Computed values

Crystal & Symmetry & Functional & Result \\
\hline
Ta2MoS5Se & Cm & HSE06+D3(BJ) & formation energy -1.1 eV/atom \\
intermetallic IrTi$_7$ & P2/m & DFT (PBEsol) & volume 16 Å³/atom \\